[r2SCAN meta-GGA] Mn2Hg5 (P4/mbm): resistivity times mean free path along worst axis = 25.8 ×10⁻¹⁶ Ω m²
[r2SCAN meta-GGA] CaScGa3 (Cmcm): resistivity times mean free path along worst axis = 45.5 ×10⁻¹⁶ Ω m²
[r2SCAN meta-GGA] Sr2Ag4ZnIn3 (P-4m2): resistivity times mean free path along worst axis = 21.2 ×10⁻¹⁶ Ω m²
[r2SCAN meta-GGA] Nb5Rh6Pd (Immm): resistivity times mean free path along worst axis = 17.7 ×10⁻¹⁶ Ω m²